Computed values

We ran PBE0-D3(BJ)/SMD//B3LYP-D4 on the aqueous cleavage of the Si-Si bond of SiH3-SiH3 (a cluster model of silicon) by HF2⁻ (no further explicit waters, etchant at 1 mol/L, associative path) (remark: this method missed its lab check; B3LYP-D4 and ωB97M-V disagree, so the saddle may be misplaced; with so few waters the barrier may be far off) and found that its Gibbs energy of activation at 25 °C taken as the largest increase from the reactants or any preceding minimum is 75.7 kJ/mol and its common logarithm of the transition-state theory (TST) rate per bond per second in 1 molar etchant at 25 °C is -0.5. When Al(N(CH$_{3}$)$_{2}$)(Cp)* → Al(Cp)* + N(CH$_{3}$)$_{2}$* at the Al-terminated Ni$_{2}$Al$_{3}$(10$\bar{1}$1) surface is calculated with rev-vdW-DF2 (remark: this method missed its lab check), the activation energy (E$_{a}$) relative to the adsorbed reactant state is 0.75 eV. When the (Cd$_{Ga}$ + Zn$_{Ga}$) complex in wurtzite gallium nitride in No. 186 (charge -1, spin 1/2, about C1 symmetry, nucleus: N with 3 Ga at 1.92 to 1.93 Å and 1 Zn at 2.02 Å, 3.07 Å from the atom with the most spin) is calculated with PBEsol on HSE06 geometries, the a$_{iso}$(¹⁴N) is 9.54 MHz, the ¹⁴N anisotropic hyperfine constant b (A∥ = a + 2b) is 6.23 MHz and the net unpaired spin inside the atomic Voronoi polyhedron is 0.126 electrons. We ran r2SCAN on r2SCAN+rVV10 geometries on a C atom (bonded to 3 H and C) of intact adsorbed AlH3(NEtMe2) on bare Cu(111) surface (coverage 1.14 per nm²) (remark: at best metastable, as a reacted form is lower) and found that its Bader effective charge of carbon in the ground state is 0.07 e.